tetragonal Pt₅InP(001) surface (P4/mmm) by RPBE -> COOH adsorption energy (RPBE) -0.44 eV, HCOO adsorption energy (RPBE) -0.53 eV, ΔE_COOH* − ΔE_HCOO* calculated with RPBE 0.10 eV